First-principles data

With DFT-r2SCAN, we obtain for K$_{2}$CdSnS$_{4}$ (C2, #5) (uniaxial ε_[010] = +1.6%, ε$_{⊥}$ = 0) (remark: without LO-TO splitting) an ω$_{max}$(Γ) of 349 cm^-1. With DFT-PBEsol, we obtain for Al$_{2}$Se$_{5}$ (I4/m, #87) (remark: without LO-TO splitting) an ω$_{max}$(Γ) of 399 cm^-1. With PET-MAD-S 1.6 (machine-learned potential), we obtain for Ga$_{2}$Al$_{4}$PNAs$_{4}$ (Cm, #8) ([001], [010] shear strain component = +1.5%) (remark: without LO-TO splitting) an ω$_{max}$(Γ) of 593 cm^-1. With PET-OMAD-S (machine-learned potential), we obtain for ScAlN$_{2}$ (R3m, #160) (under biaxial strain of +3% in the (0001) plane) (remark: without LO-TO splitting) an ω$_{max}$(Γ) of 666 cm^-1. Calculations on LaIrRh (Imma) with MACE-MPA-0 (machine-learned potential) (remark: without LO-TO splitting) yield an ω$_{max}$(Γ) of 210 cm^-1. Calculations on Cd$_{3}$PbSeTe$_{3}$ (R3m, #160) with PET-OMAD-S (machine-learned potential) (remark: without LO-TO splitting) yield an ω$_{max}$(Γ) of 156 cm^-1. Calculations on TaNiIr$_{2}$ (I$\bar{4}$m2, #119) with HSE12s (remark: without LO-TO splitting) yield an ω$_{max}$(Γ) of 205 cm^-1. With PET-OMAD-S (machine-learned potential), we obtain for HfZrB$_{2}$ (Amm2, #38) (remark: without LO-TO splitting) an ω$_{max}$(Γ) of 628 cm^-1. Calculations on Zr$_{5}$TiSn$_{2}$ (I4/mmm, #139) ([001], [110] shear strain component = +1.5%) with DFT-HSE06 (remark: without LO-TO splitting) yield an ω$_{max}$(Γ) of 199 cm^-1. Calculations on TaNb3C4 (Pm-3m) with DFT-HSE06 (remark: without LO-TO splitting) yield an ω$_{max}$(Γ) of 601 cm^-1. With DFT-PBEsol, we obtain for Cs$_{2}$KRbAu$_{4}$Se$_{4}$ (Imm2, #44) ([100] axis strained uniaxially by -1%) (remark: without LO-TO splitting) an ω$_{max}$(Γ) of 235 cm^-1. With DFT-r2SCAN, we obtain for Zr3PdPt2Zn3In3 (Imm2) (remark: without LO-TO splitting) an ω$_{max}$(Γ) of 204 cm^-1. With DFT-HSE06, we obtain for Nb2Ta (C2/m) (remark: without LO-TO splitting) an ω$_{max}$(Γ) of 192 cm^-1. With DFT-HSE06, we obtain for Lu$_{3}$CuO$_{6}$ (P$\bar{1}$, #2) (remark: without LO-TO splitting) an ω$_{max}$(Γ) of 656 cm^-1. With PET-OMAD-S (machine-learned potential), we obtain for PdAu (Pmma, #51) (remark: without LO-TO splitting) an ω$_{max}$(Γ) of 200 cm^-1. Calculations on mohite (dicopper tin trisulfide) ([001] axis strained uniaxially by +1%) with DFT-r2SCAN (remark: without LO-TO splitting) yield an ω$_{max}$(Γ) of 353 cm^-1.